Calculated properties

In4Se5S3 in Cm, Cm order with 44% unlike pairs / MACE-MPA-0+D3(BJ) (machine-learned potential) / E_form -0.43 eV/atom
Si2C3 in Imm2, at 2 GPa / GFN1-xTB (tight binding) / average DOS within approximately ±0.2 eV of the Fermi level 0.200 states/eV per atom
Ga2 La1 Pd2 Pt1 in Cmmm, -3.6% equibiaxial strain in (010), other strain components zero / mBEEF / average DOS within approximately ±0.2 eV of the Fermi level 0.417 states/eV per atom
CrTi2NbN4 in I-4m2 / DFT (PBEsol) / average DOS within approximately ±0.2 eV of the Fermi level 0.500 states/eV per atom / spin polarization near the Fermi level 15.40 % / maximum atom-resolved spin moment 2.273 μ_B
Na2MnSiSe4 in P-4, +1% biaxial strain in the (100) plane, other dimensions held / DFT (PBEsol) / total magnetic moment per atom 0.00 μ_B/atom
C₂₈H₁₄Cl₂N₄ in P1̄, +2.25% equibiaxial strain in (001), other strain components zero / HSE06+D3(BJ) (remark: doubtful: the k-mesh, or the interpolation on it, may be too coarse) / calculated bandgap energy 0.23 eV
Ge1 Na2 Sn1 Zn2 in P6̄m2, constrained to the Sr₂Zn₂GeSn lattice / PET-OMat-S (machine-learned potential) / second-order elastic constant C11 45.29 GPa / second-order elastic constant C12 22.22 GPa / second-order elastic constant C13 14.25 GPa / second-order elastic constant C33 -0.37 GPa / second-order elastic constant C44 4.89 GPa
FeCu4S5 in I-4 / DFT (LDA) / average DOS within approximately ±0.2 eV of the Fermi level 0.670 states/eV per atom / spin polarization near the Fermi level 27.87 % / maximum atom-resolved spin moment 2.617 μ_B
Ca1 Hf1 N2 in Imma, P1̄ site ordering / hybrid DFT (HSE06) (remark: doubtful: it includes the strain energy of another functional's geometry) / E_form -1.53 eV/atom
In2 P1 Sb1 in P3m1 / DFT (PBEsol) (remark: without LO-TO splitting) / ω_max(Γ) 307 1/cm
Ca1 Cu2 Se2 in P3̄m1 / vdW-DF3-opt1 / calculated bandgap energy 0.56 eV
Au5 Cr1 in C2/m, ε_[001] = -2%, uniaxial / DFT (PBEsol) / unit-cell edge length a 4.985 Å / cell length b 8.610 Å / c-axis lattice parameter 4.863 Å / ρ_calc 17.39 g/cc / avg. NN distance rNN 2.814 Å / minimum distance from Au to its nearest neighbors 2.796 Å
Ru1 V1 in Imma / DFT (r2SCAN) / E_form -0.28 eV/atom
In1 La3 Mg2 in Cmmm / DFT (PBEsol) / unit-cell edge length a 5.484 Å / cell length b 16.52 Å / c-axis lattice parameter 3.932 Å / ρ_calc 5.408 g/cc / avg. NN distance rNN 3.360 Å
Lu2CCl2 in P-3m1, on the lattice of Sc2CCl2 / HISS / calculated smallest valence-to-conduction band gap at the same k-point 1.853 eV / direction-averaged hole mass mh (harmonic mean) 0.891 m₀
Ag3 Au3 Cu1 In3 in P3m1 / DFT (PBEsol) / E_form -0.06 eV/atom
elemental silicon (Si) in C2/m, biaxially strained by +3.6% in the (010) plane / DFT (r2SCAN) / electron effective mass m* 0.27 m₀ [experiment: unstrained Si (phase not stated): electron mass = 0.19 m_e (light electrons (smaller of two masses))]
Fe2 Mg3 Y4 in P2/m / MS-B86bl / average DOS within approximately ±0.2 eV of the Fermi level 0.834 states/eV per atom / spin polarization near the Fermi level -8.21 % / maximum atom-resolved spin moment 1.998 μ_B
C₁₈H₁₂N₂S₂ in C2 / r2SCAN+D3(BJ) (remark: doubtful) / direction-averaged hole mass mh (harmonic mean) 2.503 m₀
C₄H₉NO₂Te in P1̄ / GW (G0W0@PBEsol) / calculated smallest valence-to-conduction band gap at the same k-point 5.123 eV
C2 Cr2 Ta1 in R3̄m / DFT (PBEsol) / average DOS within approximately ±0.2 eV of the Fermi level 0.917 states/eV per atom
tantalum(V) oxide (Ta₂O₅) in C2/m, +4.5% shear, axes [001] and [010] / mBJ / photon energy at which the absorption coefficient reaches 10 μm⁻¹ 5.122 eV / reflectance R at λ = 589 nm 7.937 % / index of refraction at 589 nm 1.784 / k at 589 nm 0.000 / index of refraction at 193 nm 2.040 / k at 193 nm 0.522 [experiment: unstrained Ta2O5 (phase not stated): refractive index = 2.27 (at 488 nm)]
NaCl-type cadmium(II) selenide / rev-vdW-DF2 / E_form -0.49 eV/atom [experiment: CdSe (hexagonal, P63mc): formation enthalpy = -144.8 kJ/mol (298 K)]
Cs2 Hf1 Na2 S4 in C222 / AM05 / V/N 34.6 Å^3/atom